Simulation summary

Q: What does DD-RSH-CAM give for substitutional H on the O site in ζ-niobium pentoxide (on the 8f site with 2 Nb neighbours at a mean 1.94 Å) (remark: this method missed its lab check)?
A: The (0/+1) donor level above the valence band is 4.15 eV and the donor ionization energy (0/+1) is 0.82 eV.

As measured, SiC (4H, P63mc) has a defect level below the conduction band of 0.17 eV (for Ti, donor, deeper of two levels) and a defect level below the conduction band of 0.12 eV (for Ti, donor).
Task: estimate the HSE06 result for Ti on C's site in 3C-SiC (space group F-43m) (remark: less sure for a partly filled d or f shell; a lower state may be missing; this method missed its lab check).
Answer: (+1/+2) double donor level above the valence band 1.69 eV, (+1/+2) double donor level below the conduction band 0.54 eV, (0/+1) donor level above the valence band 2.05 eV and donor ionization energy (0/+1) 0.17 eV